Q: What does r2SCAN, averaged at 300 K give for rhombohedral perovskite LaGaO3?
A: The average effective mass of holes is 1.52 m_e.